First-principles data

Calculations on SiO₂ (silicon(IV) oxide) in P4₁2₁2, tetragonal (low cristobalite, [001] uniaxial tensile loading, transverse and shear stresses relaxed) with DFT-r2SCAN (remark: this method missed its lab check; in r2SCAN an instability sets in before the peak) yield a σ_ideal/E of 1.264.